* SrSnP(100) slab (P4/nmm), slab thickness = 10.8 Å: PW91 (remark: doubtful: the k-mesh, or the interpolation on it, may be too coarse) electronic DOS in a window of about ±0.2 eV centered on the Fermi energy 0.353 states/eV per atom
* rock-salt NaF (Fm-3m), (001) surface, 4.7 Å film: GGA-PBE surface energy γ 0.26 J/m2
* GeSi4C5 (I-4), substitutional Ga impurity at the Ge site (Ga_{Ge}), substituted fraction x = 1/4: PBE+D3(BJ) (remark: doubtful: it includes the strain energy of another functional's geometry) energy of substitution 1.16 eV
* SrCu4As2 (R-3m), substitutional Si impurity at the As site (Si_{As}), with 12.5% silicon: r²SCAN electronic DOS in a window of about ±0.4 eV centered on the Fermi energy 0.225 states/eV per atom
* PdNi4 (C2/m): GGA-PBEsol minimum interatomic distance 2.422 Å
* B5N3As2 (R3m), neutral B on the As site (B_{As}) (site 2 of 2), 40-site supercell, all Δμ = 0 relative to the elemental phases: GGA-PBEsol formation enthalpy -2.66 eV
* SrF2 (I4/mmm), neutral Sr interstitial (Sr_{i}), 24-atom simulation cell, -2.25% equibiaxial strain parallel to (001): PBEsol+D3(BJ) calculated largest gap near EF 6.522 eV, calculated HOMO-LUMO gap 0.424 eV
* PtNi3 (C2/c), (001) surface, 5.5 Å film: LDA (remark: doubtful: it includes the strain energy of another functional's geometry) surface energy γ 2.86 J/m2